Formula	Space group	System	Method	Electron affinity [eV]	lab value
TlAt (thallium(I) astatide)	Fm-3m, cubic	(001) surface, 14.0 Å film	HSE	2.91	-
KCuTe(11-20) surface	P-6m2, hexagonal	19.7 Å film	LDA	3.01	-
brookite (titania)	-	(010) surface, 4.6 Å film	BLYP	4.45	TiO2 (rutile, P42/mnm): electron affinity 3.9 eV (approximate)
PbCdSTe(11-20) surface	R3m, rhombohedral	6.3 Å film	HSE06@PBE	2.95	-
HgGa2Se2	-	thin (010)-oriented layer, about 9 Å thick ({11-20} on the underlying hexagonal axes)	HSE	3.85	-
SrRuAlO6(11-20) surface	P312, trigonal	5.0 Å film	HSE	5.96	-
TiRhAs(110) surface	F-43m, cubic	8.2 Å film	HSE	3.75	-
KCeSe4(100) surface	P4/nbm, tetragonal	12.5 Å film	r²SCAN	3.66	-
Rb2VCl4Br2(101) surface	I4/mmm, tetragonal	11.5 Å film	r²SCAN	5.53	-
InAlS3	C2/m	sheet, 1 layer	LDA	5.17	-
BaNb2O6	Pbam	(100) surface, 9.1 Å film	r²SCAN	3.40	-
ordered BeHg0.5Zn0.5S2(010) surface	Cm, monoclinic	3.7 Å film	HSE	3.10	-